According to r2SCAN meta-GGA, CaAu5Al [I-4m2, tetragonal] has a density of electronic states at ε_F of 0.33 per eV per atom. According to r2SCAN meta-GGA, Ag6Ga2Al3 [R-3m, rhombohedral] has a density of electronic states at ε_F of 0.30 per eV per atom. According to r2SCAN meta-GGA, Ti2Co2In [Cmmm, orthorhombic] has a density of electronic states at ε_F of 0.57 per eV per atom. According to r2SCAN meta-GGA, ScNiCuSi2 [I-4m2, tetragonal] has a density of electronic states at ε_F of 0.36 per eV per atom. According to r2SCAN meta-GGA, LiTa4O8 [Cm, monoclinic] has a density of electronic states at ε_F of 0.13 per eV per atom. According to r2SCAN meta-GGA, TaNb2Rh3 [P4/mmm, tetragonal] has a density of electronic states at ε_F of 0.76 per eV per atom. According to r2SCAN meta-GGA, La2Cu [Cmcm, orthorhombic] has a density of electronic states at ε_F of 1.19 per eV per atom. According to r2SCAN meta-GGA, NiAu3 [P4/mmm, tetragonal] has a density of electronic states at ε_F of 0.20 per eV per atom. According to r2SCAN meta-GGA, Ir2O2F3 [C2/c, monoclinic] has a density of electronic states at ε_F of 0.34 per eV per atom. According to r2SCAN+rVV10, La2PtTe [R3m, rhombohedral] has a density of electronic states at ε_F of 0.29 per eV per atom. At the r2SCAN meta-GGA level, Sr2Mg3AgSn4 [P-4m2, tetragonal] shows a density of electronic states at ε_F of 0.28 per eV per atom. At the r2SCAN meta-GGA level, Sc2Mn4Co3C3 [C2/c, monoclinic] shows a density of electronic states at ε_F of 0.29 per eV per atom. At the r2SCAN+rVV10 level, Ba3SrAs3 [P213, cubic] shows a density of electronic states at ε_F of 1.09 per eV per atom. According to r2SCAN meta-GGA, Y2Cu3Zn2 [C2/m] has a density of electronic states at ε_F of 0.74 per eV per atom. According to r2SCAN+U, SrEu2NpO6 [C2/m, monoclinic] has a density of electronic states at ε_F of 1.03 per eV per atom. At the r2SCAN meta-GGA level, V3Ni20B6 [Fm-3m, cubic] shows a density of electronic states at ε_F of 0.72 per eV per atom. According to r2SCAN meta-GGA, PdAuIn2 [P-3m1, trigonal] has a density of electronic states at ε_F of 0.39 per eV per atom. According to r2SCAN meta-GGA, Mg2AgAu [P4/mmm, tetragonal] has a density of electronic states at ε_F of 0.28 per eV per atom. According to r2SCAN+rVV10, Ba2AgSb3 [Fmmm, orthorhombic] has a density of electronic states at ε_F of 0.30 per eV per atom. According to r2SCAN meta-GGA, Sc3Ga5 [Cmcm, orthorhombic] has a density of electronic states at ε_F of 0.45 per eV per atom. At the r2SCAN meta-GGA level, ScFeIn5 [P4/mmm] shows a density of electronic states at ε_F of 0.32 per eV per atom. According to r2SCAN+rVV10, SbTe2 [P-3m1, trigonal] has a density of electronic states at ε_F of 0.68 per eV per atom. At the r2SCAN meta-GGA level, Sc3RuIn3Si2 [P-62m, hexagonal] shows a density of electronic states at ε_F of 0.31 per eV per atom. At the r2SCAN+rVV10 level, TaS5 [P21/m, monoclinic] shows a density of electronic states at ε_F of 0.27 per eV per atom. According to r2SCAN meta-GGA, Tb2Ni2Sn [Immm] has a density of electronic states at ε_F of 0.63 per eV per atom. According to r2SCAN meta-GGA, Cu9Ga2Al [P4/mmm, tetragonal] has a density of electronic states at ε_F of 0.29 per eV per atom. According to r2SCAN meta-GGA, Y4MnGa12 [Im-3m, cubic] has a density of electronic states at ε_F of 0.26 per eV per atom. At the r2SCAN meta-GGA level, GeP3 [Pmm2] shows a density of electronic states at ε_F of 0.29 per eV per atom. At the r2SCAN+rVV10 level, Ba2RhAuN [P4/mmm, tetragonal] shows a density of electronic states at ε_F of 0.39 per eV per atom. According to r2SCAN meta-GGA, BaMgIrGa2 [P4/mmm] has a density of electronic states at ε_F of 0.46 per eV per atom. According to r2SCAN meta-GGA, Sr6Au5As [Immm] has a density of electronic states at ε_F of 0.48 per eV per atom. At the r2SCAN meta-GGA level, RuCuZn6 [Cmmm] shows a density of electronic states at ε_F of 0.38 per eV per atom.